Simulation summary

Formula	Method	Remark	Result
Pd₁ on H-passivated diamond(111) (one H per top C atom)	transition-state theory on r2SCAN+rVV10	this method missed its lab check on barriers; only a scale, as the barrier is under 3 kT	jump rate per path along the easiest diffusion direction at 25 °C 1.4e+11 s⁻¹; jump rate per path along the easiest diffusion direction at 100 °C 2e+11 s⁻¹; jump rate per path along the easiest diffusion direction at 250 °C 3.2e+11 s⁻¹; jump rate per path along the easiest diffusion direction at 400 °C 4.1e+11 s⁻¹
oxygen adatom on tantalum (100)	transition-state theory on PBEsol with r2SCAN+rVV10's prefactor	the same calculation in r2SCAN+rVV10 missed its lab check on barriers	jump rate per path along the easiest diffusion direction at 25 °C 3.3e+06 s⁻¹; jump rate per path along the easiest diffusion direction at 100 °C 5.4e+07 s⁻¹; jump rate per path along the easiest diffusion direction at 250 °C 1.3e+09 s⁻¹; jump rate per path along the easiest diffusion direction at 400 °C 7.1e+09 s⁻¹
antimony adatom on silver (100)	transition-state theory on r2SCAN+rVV10	this method missed its lab check on barriers	jump rate per path along the easiest diffusion direction at 25 °C 0.21 s⁻¹; jump rate per path along the easiest diffusion direction at 100 °C 87 s⁻¹; jump rate per path along the easiest diffusion direction at 250 °C 85000 s⁻¹; jump rate per path along the easiest diffusion direction at 400 °C 3.9e+06 s⁻¹
zirconium adatom on zinc (0001)	transition-state theory on r2SCAN+rVV10	this method missed its lab check on barriers; the prefactor is assumed, and may be tenfold off	jump rate per path along the easiest diffusion direction at 25 °C 0.0093 s⁻¹; jump rate per path along the easiest diffusion direction at 100 °C 11 s⁻¹; jump rate per path along the easiest diffusion direction at 250 °C 39000 s⁻¹; jump rate per path along the easiest diffusion direction at 400 °C 3.8e+06 s⁻¹
N/MgO(100) (single adatom, bare surface)	transition-state theory on rev-vdW-DF2 with r2SCAN+rVV10's prefactor	the same calculation in r2SCAN+rVV10 missed its lab check on barriers; assumes that the spin changes freely along the path	jump rate per path along the easiest diffusion direction at 25 °C 0.054 s⁻¹; jump rate per path along the easiest diffusion direction at 100 °C 78 s⁻¹; jump rate per path along the easiest diffusion direction at 250 °C 330000 s⁻¹; jump rate per path along the easiest diffusion direction at 400 °C 3.4e+07 s⁻¹
zirconium adatom on palladium (111)	transition-state theory on r2SCAN+rVV10 with PBEsol's prefactor	this method missed its lab check on barriers; the program warned about an electronic state; the slab's magnetism may be an artefact	jump rate per path along the easiest diffusion direction at 25 °C 2.7e+10 s⁻¹; jump rate per path along the easiest diffusion direction at 100 °C 6.9e+10 s⁻¹
isolated Cu adatom on Au(111) under 1.5% biaxial tensile strain	transition-state theory on r2SCAN+rVV10	not checked against measurements; only a scale, as the barrier is under 3 kT	jump rate per path along the easiest diffusion direction at 250 °C 2.1e+11 s⁻¹; jump rate per path along the easiest diffusion direction at 400 °C 3.8e+11 s⁻¹
Pd/GaAs(110) (single adatom, bare surface)	transition-state theory on PBEsol with r2SCAN+rVV10's prefactor	the same calculation in r2SCAN+rVV10 missed its lab check on barriers; it lies within the top layers, so is no ordinary adatom	jump rate per path along the easiest diffusion direction at 25 °C 1600 s⁻¹; jump rate per path along the easiest diffusion direction at 100 °C 100000 s⁻¹; jump rate per path along the easiest diffusion direction at 250 °C 1.2e+07 s⁻¹; jump rate per path along the easiest diffusion direction at 400 °C 1.7e+08 s⁻¹
a single Sb adatom on Rh(111)	transition-state theory on RPBE with PBEsol's prefactor	the same calculation in r2SCAN+rVV10 missed its lab check on barriers	jump rate per path along the easiest diffusion direction at 25 °C 5.7e+08 s⁻¹; jump rate per path along the easiest diffusion direction at 100 °C 2.9e+09 s⁻¹; jump rate per path along the easiest diffusion direction at 250 °C 1.9e+10 s⁻¹; jump rate per path along the easiest diffusion direction at 400 °C 5.4e+10 s⁻¹
P/GaN(101̄0) (single adatom, bare surface)	transition-state theory on PBEsol with r2SCAN+rVV10's prefactor	the same calculation in r2SCAN+rVV10 missed its lab check on barriers	jump rate per path along the easiest diffusion direction at 25 °C 7.4e-08 s⁻¹; jump rate per path along the easiest diffusion direction at 100 °C 0.00072 s⁻¹; jump rate per path along the easiest diffusion direction at 250 °C 26 s⁻¹; jump rate per path along the easiest diffusion direction at 400 °C 8700 s⁻¹
single Pt atom adsorbed on W(110) at a biaxial strain of −3%	transition-state theory on PBEsol with r2SCAN+rVV10's prefactor	not checked against measurements	jump rate per path along the easiest diffusion direction at 25 °C 6.2 s⁻¹; jump rate per path along the easiest diffusion direction at 100 °C 1100 s⁻¹; jump rate per path along the easiest diffusion direction at 250 °C 410000 s⁻¹; jump rate per path along the easiest diffusion direction at 400 °C 1.1e+07 s⁻¹
Zr/AlN(101̄0) (single adatom, bare surface)	transition-state theory on r2SCAN+rVV10	this method missed its lab check on barriers; the program warned about an electronic state; assumes that the spin changes freely along the path	jump rate per path along the easiest diffusion direction at 25 °C 0.0017 s⁻¹; jump rate per path along the easiest diffusion direction at 100 °C 2.4 s⁻¹; jump rate per path along the easiest diffusion direction at 250 °C 9400 s⁻¹; jump rate per path along the easiest diffusion direction at 400 °C 930000 s⁻¹
single Os adatom on monolayer MoTe₂	transition-state theory on HSE06//r2SCAN+rVV10 with r2SCAN+rVV10's prefactor	the same calculation in r2SCAN+rVV10 missed its lab check on barriers; the adatom is metastable, as it's lower once it enters or rearranges the surface	jump rate per path along the easiest diffusion direction at 25 °C 1.3e-10 s⁻¹; jump rate per path along the easiest diffusion direction at 100 °C 4.7e-06 s⁻¹; jump rate per path along the easiest diffusion direction at 250 °C 0.76 s⁻¹; jump rate per path along the easiest diffusion direction at 400 °C 590 s⁻¹
zinc adatom on iron (100)	transition-state theory on r2SCAN+rVV10 with RPBE's prefactor	this method missed its lab check on barriers	jump rate per path along the easiest diffusion direction at 25 °C 2800 s⁻¹; jump rate per path along the easiest diffusion direction at 100 °C 220000 s⁻¹; jump rate per path along the easiest diffusion direction at 250 °C 3.3e+07 s⁻¹; jump rate per path along the easiest diffusion direction at 400 °C 5.2e+08 s⁻¹
isolated Ga adatom on Cl-passivated Si(111) with one Cl per top-layer Si atom	transition-state theory on r2SCAN+rVV10	this method missed its lab check on barriers; may depend on the cell and k-mesh; only a scale, as the barrier is under 3 kT	jump rate per path along the easiest diffusion direction at 400 °C 1.4e+11 s⁻¹
single Cl adatom on bare CoSi2(111), ending in a Si-Co-Si trilayer	transition-state theory on rev-vdW-DF2 with r2SCAN+rVV10's prefactor	the same calculation in r2SCAN+rVV10 missed its lab check on barriers; only a scale, as the barrier is under 3 kT	jump rate per path along the easiest diffusion direction at 400 °C 3e+11 s⁻¹
single Al atom adsorbed on Cu(111) at a biaxial strain of −3%	transition-state theory on PBEsol with r2SCAN+rVV10's prefactor	not checked against measurements; only a scale, as the barrier is under 3 kT	jump rate per path along the easiest diffusion direction at 25 °C 5e+11 s⁻¹; jump rate per path along the easiest diffusion direction at 100 °C 6.9e+11 s⁻¹; jump rate per path along the easiest diffusion direction at 250 °C 1e+12 s⁻¹; jump rate per path along the easiest diffusion direction at 400 °C 1.2e+12 s⁻¹
single Ag adatom on monolayer h-BN under 3% of biaxial tension	transition-state theory on PBEsol	the same calculation in r2SCAN+rVV10 missed its lab check on barriers; the search for paths was incomplete; the prefactor is assumed, and may be tenfold off; only a scale, as the barrier is under 3 kT	jump rate per path along the easiest diffusion direction at 25 °C 2.2e+12 s⁻¹; jump rate per path along the easiest diffusion direction at 100 °C 3.4e+12 s⁻¹; jump rate per path along the easiest diffusion direction at 250 °C 6e+12 s⁻¹; jump rate per path along the easiest diffusion direction at 400 °C 8.8e+12 s⁻¹
a single Ag adatom on bare TaC(100)	transition-state theory on rev-vdW-DF2 with r2SCAN+rVV10's prefactor	the same calculation in r2SCAN+rVV10 missed its lab check on barriers; only a scale, as the barrier is under 3 kT	jump rate per path along the easiest diffusion direction at 25 °C 3.4e+10 s⁻¹; jump rate per path along the easiest diffusion direction at 100 °C 6.2e+10 s⁻¹; jump rate per path along the easiest diffusion direction at 250 °C 1.2e+11 s⁻¹; jump rate per path along the easiest diffusion direction at 400 °C 1.7e+11 s⁻¹
single Al atom adsorbed on Mo(110) at a biaxial strain of −3%	transition-state theory on PBEsol with r2SCAN+rVV10's prefactor	not checked against measurements	jump rate per path along the easiest diffusion direction at 25 °C 87000 s⁻¹; jump rate per path along the easiest diffusion direction at 100 °C 3.1e+06 s⁻¹; jump rate per path along the easiest diffusion direction at 250 °C 1.8e+08 s⁻¹; jump rate per path along the easiest diffusion direction at 400 °C 1.7e+09 s⁻¹
sulfur adatom on aluminum (100)	transition-state theory on r2SCAN+rVV10	this method missed its lab check on barriers; only a scale, as the barrier is under 3 kT	jump rate per path along the easiest diffusion direction at 400 °C 2.2e+11 s⁻¹
lone Cl adatom on an octahedrally coordinated (1T) PtSe₂ monolayer	transition-state theory on PBEsol with r2SCAN+rVV10's prefactor	the same calculation in r2SCAN+rVV10 missed its lab check on barriers	jump rate per path along the easiest diffusion direction at 25 °C 1.8e+09 s⁻¹; jump rate per path along the easiest diffusion direction at 100 °C 7.6e+09 s⁻¹; jump rate per path along the easiest diffusion direction at 250 °C 3.9e+10 s⁻¹; jump rate per path along the easiest diffusion direction at 400 °C 9.7e+10 s⁻¹
C/NiAl(110) (single adatom, bare surface)	transition-state theory on r2SCAN+rVV10	this method missed its lab check on barriers; the prefactor is assumed, and may be tenfold off	jump rate per path along the easiest diffusion direction at 25 °C 1e-19 s⁻¹; jump rate per path along the easiest diffusion direction at 100 °C 3.2e-13 s⁻¹; jump rate per path along the easiest diffusion direction at 250 °C 8.4e-06 s⁻¹; jump rate per path along the easiest diffusion direction at 400 °C 0.12 s⁻¹
a single Sb adatom on Hf(0001)	transition-state theory on RPBE with PBEsol's prefactor	the same calculation in r2SCAN+rVV10 missed its lab check on barriers; the slab's magnetism may be an artefact	jump rate per path along the easiest diffusion direction at 25 °C 1.1e+10 s⁻¹; jump rate per path along the easiest diffusion direction at 100 °C 3e+10 s⁻¹